When aqueous hydrolytic cleavage of the Si–Si bond of SiH<sub>3</sub>–SiH<sub>3</sub> by water, a molecular cluster model of silicon (associative mechanism, in pure water, 6 extra water molecules treated explicitly) is calculated with PBE0-D3(BJ)/SMD//B3LYP-D4 (remark: this method missed its lab check), the relative free energy of the product complex (PC) at 25 °C, with the sum of the isolated reactants set to zero is -37.7 kJ/mol.
We ran ωB97M-V/SMD//B3LYP-D4 on the aqueous cleavage of the Ge-O bond of GeH2(GeH3)-OH (a cluster model of germanium) by F⁻ (with 3 extra explicit water molecules and 1 M etchant, via an associative route) (remark: this method missed its lab check) and found that its relative free energy of the product complex (PC) at 25 °C, with the sum of the isolated reactants set to zero is 83.5 kJ/mol.